First-principles data

Within HSE (25% exact exchange in Si, 33% in Ge) defect energies in mass action, germanium (dopant: gallium, concentration: 10^20.41 atoms/cm³, growth temperature: 700 °C) (remark: an upper limit) is found to have a log10 of the compensating charge per cm³ of 12.
GaAs:Mg (N_Mg = 10^16.62 cm⁻³, T_growth = 600 °C, anion share = 0.25) was studied in HSE (33% exact exchange) defect energies in mass action (remark: an upper limit), where its log10 of the compensating charge per cm³ equals 12.
diamond (C), doped with 10^19.4 cm⁻³ B, grown at 1700 °C with 10^−1 bar of hydrogen, annealed at 600 °C was studied in our DFT code (r2SCAN) (remark: hydrogen from H2 or its compound with the anion, whichever gives it the lower chemical potential; an upper limit), where its log10 of the compensating charge per cm³ equals 12.
Within VASP (PBEsol), SnS, doped with 10^18.7 cm⁻³ Li, grown at 300 °C with anion share 0.9 (remark: an upper limit) is found to have a log10 of the compensating charge per cm³ of 12.
Within HSE (33% exact exchange) defect energies in mass action, GaAs:Be (N_Be = 10^18.1 cm⁻³, T_growth = 600 °C, anion share = 0.42) (remark: an upper limit) is found to have a log10 of the compensating charge per cm³ of 12.
GaAs:Zn (N_Zn = 10^18 cm⁻³, T_growth = 400 °C, anion share = 0.5) was studied in VASP (PBEsol) (remark: an upper limit), where its log10 of the compensating charge per cm³ equals 12.
Al-doped 4H-SiC (10^17.75 cm⁻³) grown at 1550 °C with an anion share of 1 was studied in HSE06 defect energies in mass action (remark: an upper limit), where its log10 of the compensating charge per cm³ equals 12.
Within HSE06 defect energies with mass action, WSe2:Nb (N_Nb = 10^20.56 cm⁻³, T_growth = 800 °C, anion share = 0.3) (remark: an upper limit) is found to have a log10 of the compensating charge per cm³ of 12.
Within VASP (PBEsol), Cu2O:Na (N_Na = 10^17 cm⁻³, T_growth = 450 °C, anion share = 0) (remark: an upper limit) is found to have a log10 of the compensating charge per cm³ of 12.
SiGe alloy (Ge content: 5%, B concentration: 10^20.3/cm³, growth: 650 °C in 10^−1 bar hydrogen, post-growth anneal: 300 °C) was studied in VASP (PBEsol) (remark: an upper limit), where its log10 of the compensating charge per cm³ equals 12.
Within VASP (PBEsol with hybrid band edges), 300 °C-grown SnSe + 30% SnS alloy (anion share 1, Na dopant at 10^18.57 atoms/cm³) (remark: an upper limit) is found to have a log10 of the compensating charge per cm³ of 12.
Within VASP (PBEsol), BAs grown in a hydrogen ambient (10^−1 bar, 900 °C, anion share 0) with Zn at a doping level of 10^17.15 cm⁻³ and given a post-growth anneal at 700 °C (remark: an upper limit) is found to have a log10 of the compensating charge per cm³ of 12.
Within our DFT code (r2SCAN), MoS2 with 30% WS2, doped with 10^20.7 cm⁻³ Ta, grown at 1100 °C with anion share 1 and 10^−4 bar of hydrogen, annealed at 675 °C (remark: hydrogen from H2 or its compound with the anion, whichever gives it the lower chemical potential; an upper limit) is found to have a log10 of the compensating charge per cm³ of 12.
GeSi:Ga (10% Si, N_Ga = 10^20.1 cm⁻³, T_growth = 800 °C) was studied in our DFT code (r2SCAN) (remark: an upper limit), where its log10 of the compensating charge per cm³ equals 12.
Within VASP (PBEsol), ZnTe, doped with 10^17.5 cm⁻³ N, grown at 320 °C with anion share 0 and 10^0 bar of hydrogen (remark: an upper limit) is found to have a log10 of the compensating charge per cm³ of 12.
Within our DFT code (r2SCAN), SnO, doped with 10^19.6 cm⁻³ Li, grown at 680 °C with anion share 1 (remark: an upper limit) is found to have a log10 of the compensating charge per cm³ of 12.
AlSb grown in a hydrogen ambient (10^−3 bar, 400 °C, anion share 0.45) with Zn at a doping level of 10^19.3 cm⁻³ and given a post-growth anneal at 350 °C was studied in VASP (PBEsol) (remark: an upper limit), where its log10 of the compensating charge per cm³ equals 12.
Within VASP (PBEsol with hybrid band edges), BAs:Be (N_Be = 10^19 cm⁻³, T_growth = 900 °C, anion share = 0.5) (remark: an upper limit) is found to have a log10 of the compensating charge per cm³ of 12.
Within VASP (PBEsol with hybrid band edges), SnSe containing 10^18.44 Tl atoms/cm³, grown at 250 °C and anion richness 1 (0 = anion-poor, 1 = anion-rich) (remark: an upper limit) is found to have a log10 of the compensating charge per cm³ of 12.
Within our DFT code (r2SCAN), MoS2:Nb (N_Nb = 10^19.5 cm⁻³, T_growth = 700 °C, anion share = 0.7) (remark: an upper limit) is found to have a log10 of the compensating charge per cm³ of 12.
Within our DFT code (r2SCAN), WS2:Nb (N_Nb = 10^20.6 cm⁻³, T_growth = 850 °C, anion share = 0.7) (remark: an upper limit) is found to have a log10 of the compensating charge per cm³ of 12.
Within VASP (PBEsol), WS2, doped with 10^17 cm⁻³ C, grown at 900 °C with anion share 1 (remark: an upper limit) is found to have a log10 of the compensating charge per cm³ of 12.
GeSi:Ga (5% Si, N_Ga = 10^20.11 cm⁻³, T_growth = 700 °C) was studied in VASP (PBEsol) (remark: an upper limit), where its log10 of the compensating charge per cm³ equals 12.
GaSb:Be (N_Be = 10^18.83 cm⁻³, T_growth = 400 °C, anion share = 0.6) was studied in our DFT code (r2SCAN) (remark: an upper limit), where its log10 of the compensating charge per cm³ equals 12.